Computed values

NbSn3S8 (P-3m1, No. 164) by DFT (LDA) => volume 21.2 Å³ per atom
ordered Ba0.8Sr0.2Te (R-3m, No. 166), +3.6% strain applied along the [0001] axis by DFT-PBEsol => lowest optical phonon at the zone centre (negative if imaginary) 34.21 cm⁻¹
low quartz (SiO2), strained +2.25% in shear between [1-100] and [0001] by DFT-r2SCAN => lowest optical phonon at the zone centre (negative if imaginary) 127.8 cm⁻¹
PtRh3 (Pmm2, No. 25) by r2SCAN+SOC => formation energy 0.05 eV per atom
ordered In0.5Ga0.5As (R3m, No. 160) by DFT-HSE06 => calculated smallest direct gap 0.454 eV [observed: In0.5Ga0.5As (alloy, F-43m): band gap 0.75 eV]
NaIBr6 (R-3, No. 148) by DFT-r2SCAN => bulk modulus 12 GPa
Zr3NiO (Cmcm, No. 63), ε_biax = +1.5% in the (010) plane, all other strains zero by PBEsol+DMFT => calculated band gap 0.00 eV
InGaAlN3 (Pmm2) by DFT-PBEsol => calculated smallest direct gap 1.185 eV